1. gas-phase dissociative electron attachment e⁻ + InMe2(OH2) → InMe(OH2) + CH3⁻: B2GP-PLYP-D3(BJ)//ωB97X-D3(BJ) (remark: not checked against measurements) thermodynamic threshold energy at 0 K 1.10 eV